Calculated properties

r2SCAN run on V2MoSi (vanadium molybdenum silicide) [Ama2], (110) surface plane, slab thickness = 9.6 Å finished: DOS within ~0.2 eV of EF = 0.870 states/eV per atom
r2SCAN+SOC run on Hf-Zr compound HfZr2 [P6/mmm], (10-10) surface plane, slab thickness = 8.6 Å finished: DOS within ~0.2 eV of EF = 1.192 states/eV per atom
r2SCAN run on Ni-Zn-Al compound NiZnAl4 [I41/amd], (110) surface plane, slab thickness = 4.1 Å finished: DOS within ~0.2 eV of EF = 0.513 states/eV per atom
optPBE-vdW run on Rh2ZnB [Cmcm], (110) surface, 13.9 Å film finished: DOS within ~0.2 eV of EF = 0.400 states/eV per atom
HSE06 run on V-Mo compound V7Mo2 [C2/m], (100) surface plane, slab thickness = 4.5 Å finished: DOS within ~0.2 eV of EF = 0.597 states/eV per atom
vdW-DF-cx run on rutile-type chromium dioxide, (100) surface plane, slab thickness = 6.6 Å finished: DOS within ~0.2 eV of EF = 0.411 states/eV per atom, electron spin polarization in an energy window around EF = 99.86 %, maximum atom-resolved spin moment = 2.285 μ_B
optB86b-vdW run on CaCoNiSi2 (calcium cobalt nickel silicide) [I-4m2] finished: DOS within ~0.2 eV of EF = 0.740 states/eV per atom
r2SCAN run on Co-Ni-Cu compound CoNi3Cu2 [P4mm] finished: DOS within ~0.2 eV of EF = 0.941 states/eV per atom, electron spin polarization in an energy window around EF = -70.47 %, maximum atom-resolved spin moment = 1.980 μ_B
PBEsol run on RuNiSi (ruthenium nickel silicide), (001)-oriented slab, thickness: approx. 10 Å, indexing: ordered cell finished: DOS within ~0.2 eV of EF = 0.969 states/eV per atom
HSE06 run on Rh-Al compound Rh4Al [I4/m], (110) surface plane, slab thickness = 12.6 Å finished: DOS within ~0.2 eV of EF = 0.569 states/eV per atom
r2SCAN+SOC run on Hf-Ta-Nb compound HfTaNb [I4mm], (100) surface plane, slab thickness = 5.0 Å (remark: doubtful) finished: DOS within ~0.2 eV of EF = 0.990 states/eV per atom
HSE06 run on Ti3Ru4Al [I4/mmm], (100) surface, 8.6 Å film finished: DOS within ~0.2 eV of EF = 0.405 states/eV per atom
r2SCAN+D3(BJ) run on Ta2CSeTe [P3m1], free-standing 2D crystal, layer number N = 1 finished: DOS within ~0.2 eV of EF = 0.186 states/eV per atom
r2SCAN+SOC run on V8Ru [I4/mmm], (101) surface, 5.6 Å film finished: DOS within ~0.2 eV of EF = 1.314 states/eV per atom
PBEsol+SOC run on In-Sn compound InSn2, (001)-oriented slab, thickness ~7 Å, Si replacing the outermost Sn atoms (remark: doubtful) finished: DOS within ~0.2 eV of EF = 0.421 states/eV per atom
PBEsol run on U-Ni-Sn compound U2Ni2Sn [P4/mbm] finished: DOS within ~0.2 eV of EF = 1.687 states/eV per atom, electron spin polarization in an energy window around EF = 53.30 %, maximum atom-resolved spin moment = 0.719 μ_B
PBEsol run on Hf-Ir-Zn compound HfIr2Zn [Fm-3m], (110) surface plane, slab thickness = 6.6 Å (remark: doubtful) finished: DOS within ~0.2 eV of EF = 0.553 states/eV per atom
r2SCAN+SOC run on Y-Cu-Al compound Y2CuAl3 [Cm], (010) surface plane, slab thickness = 4.4 Å (remark: doubtful) finished: DOS within ~0.2 eV of EF = 0.671 states/eV per atom
LDA run on La3Ni2Ge2 (lanthanum nickel germanide) [Immm], (100) surface plane, slab thickness = 8.5 Å finished: DOS within ~0.2 eV of EF = 0.947 states/eV per atom
vdW-DF3-opt2 run on Hf3Te2 [I4/mmm], sheet, 3 layers finished: DOS within ~0.2 eV of EF = 0.555 states/eV per atom
optB88-vdW run on Mg-Ir-Rh-Al compound MgIrRhAl [F-43m], (110) surface plane, slab thickness = 4.3 Å finished: DOS within ~0.2 eV of EF = 1.037 states/eV per atom
r2SCAN+SOC run on Pt-Au compound PtAu5 [Cmmm], (010) surface plane, slab thickness = 6.0 Å finished: DOS within ~0.2 eV of EF = 0.303 states/eV per atom
TM run on Pd8Si2S [C2/m], (110) surface plane, slab thickness = 11.5 Å finished: DOS within ~0.2 eV of EF = 0.476 states/eV per atom
PBEsol run on Ba2CoN2 (barium cobalt nitride) [I4/mmm], (001) surface plane, slab thickness = 12.7 Å finished: DOS within ~0.2 eV of EF = 0.540 states/eV per atom, electron spin polarization in an energy window around EF = 89.17 %, maximum atom-resolved spin moment = 0.793 μ_B, magnetocrystalline anisotropy energy (positive for an easy axis) = 0.006 meV atom⁻¹, magnetocrystalline anisotropy constant times film thickness, K·t (positive for an easy axis) = 0.059 mJ/m², orbital magnetic moment of the most magnetic element = -0.006 μ_B